First-principles data

DFT-LDA gives ZrSSe over HfSe2 (Se, Zr and S planes from the bottom up) under AbC AbC-to-AbC BcA sliding (sites lettered from the bottom, anions in capitals, strained to a common lattice) (remark: not checked against measurements) a unit-cell parameter of 3.666 angstrom.
rev-vdW-DF2 gives a MoSSe homobilayer with atomic sequence Se-Mo-S-S-Mo-Se from the bottom, on the sliding pathway from AbA BcB to AbA CaC (under a vertical pressure of 1 GPa, sites lettered from the bottom, anions in capitals) (remark: not checked against measurements) a lattice constant set equal to that of the freestanding monolayer of 3.228 angstrom, a change in the potential step ΔV = V(vacuum above) − V(vacuum below) of 183.9 mV, a switchable 2D polarisation (half the magnitude of the change in vertical dipole per unit area) of 0.814 pC/m, a 2D elastic coefficient C11 for an individual layer of 126.2 N/m and a 2D elastic coefficient C12 for an individual layer of 28.2 N/m.
rev-vdW-DF2 predicts that a bilayer of GaSe-type GaInS2 (S-Ga-In-S from the bottom) on SnS2 sliding from AbC AbbA to AbC BccB stacking (sites lettered from the bottom, anions in capitals, strained to a common lattice) (remark: not checked against measurements) has a unit-cell parameter of 3.705 angstrom, a change in the potential step ΔV = V(vacuum above) − V(vacuum below) of 7.9 mV, a switchable 2D polarisation (half the magnitude of the change in vertical dipole per unit area) of 0.035 pC/m and a peak interlayer shear stress (out of AbC AbbA stacking) of 380 MPa.
DFT-LDA predicts that a bilayer of SnSSe (S-Sn-Se from the bottom) sliding from AbC AcB to AbC BaC stacking (sites lettered from the bottom, anions in capitals) (remark: not checked against measurements) has a lattice constant set equal to that of the freestanding monolayer of 3.696 angstrom, a change in the potential step ΔV = V(vacuum above) − V(vacuum below) of -88.6 mV, a switchable 2D polarisation (half the magnitude of the change in vertical dipole per unit area) of 0.392 pC/m, a sliding barrier out of AbC BaC stacking of 34.36 meV per unit cell, a sliding barrier per unit area out of AbC BaC stacking of 2.904 meV/Å² and a sliding barrier out of AbC AcB stacking of 19.10 meV per unit cell.
optB86b-vdW predicts that a 5-layer stack of InSe in AbbA BccB CaaC BccB AbbA stacking (sites lettered from the bottom, anions in capitals) (remark: not checked against measurements) has a lattice constant set equal to that of the freestanding monolayer of 4.022 angstrom, an electrostatic potential of the top vacuum region relative to the bottom one of 0.0 mV and a 2D polarization Pz (+z upward, normal to the layers) of 0.000 pC/m.
r2SCAN meta-GGA gives CuInP2Se6 monolayer, CuInP2S6 structure type (at -4% biaxial strain, relaxed from a polar start, dipole pointing down) (remark: not checked against measurements) a unit-cell parameter of 6.189 angstrom, a geometric thickness (between the outermost planes of atomic centers) of 3.58 angstrom, a 2D polarization Pz (+z upward, normal to the layers) of 3.52 pC/m, an electrostatic potential difference (top vacuum minus bottom vacuum) of 0.397 V and a mean in-plane 2D stress, tensile-positive convention of -4.36 N/m.
GGA-PBEsol predicts that a one-layer AlInSSe2 sheet isostructural with α-In2Se3, atomic layers Se-Al-S-In-Se counted from the bottom (relaxed from a polar start, fourfold metal below and sixfold above) (remark: not checked against measurements) has a unit-cell parameter of 3.864 angstrom, a geometric thickness (between the outermost planes of atomic centers) of 6.25 angstrom, a height of the central anion above the average metal height of 0.279 angstrom, a 2D polarization Pz (+z upward, normal to the layers) of -13.07 pC/m and an electrostatic potential difference (top vacuum minus bottom vacuum) of -1.476 V.
r2SCAN+rVV10 predicts that a parallel-stacked AlTe bilayer (GaSe structure) along the AbbA BccB → AbbA CaaC sliding path (sites lettered from the bottom, anions in capitals) has a lattice constant set equal to that of the freestanding monolayer of 4.077 angstrom.